First-principles data

## (100)-oriented tetragonal SrRu2SiP surface (space group I4mm), 8.2 Å thick film
HSEsol results
remark: doubtful: it includes the strain energy of another functional's geometry
surface energy: 2.00 J/m2

## CrPt5 (space group P4/mmm), (110) surface, 7.7 Å film
DFT (PBEsol) results
remark: doubtful
surface energy: 2.32 J/m2

## (110)-oriented orthorhombic BaCa3Ge2 surface (space group Pmc21), 8.6 Å thick film
PET-OMAD-S (machine-learned potential) results
surface energy: 0.59 J/m2

## (010)-oriented monoclinic MgHgS2 surface (space group Cm), 9.4 Å thick film
HSE06 hybrid DFT results
remark: doubtful: it includes the strain energy of another functional's geometry
surface energy: 0.39 J/m2

## Cs2SeCl6 (space group Fm-3m), (110) surface, 14.5 Å film
MS0 results
remark: doubtful: it includes the strain energy of another functional's geometry
surface energy: 0.11 J/m2

## (001)-oriented tetragonal CaIn2Ir4Sn4 surface (space group I-42m), 14.5 Å thick film
SevenNet-l3i5 (machine-learned potential) results
surface energy: 0.65 J/m2

## (110)-oriented tetragonal RuNi4Al5 surface (space group P4/mmm), 6.2 Å thick film
r2SCAN meta-GGA results
surface energy: 1.86 J/m2

## (110)-oriented orthorhombic RuB2 surface, 4.9 Å thick film
r2SCAN meta-GGA results
surface energy: 2.26 J/m2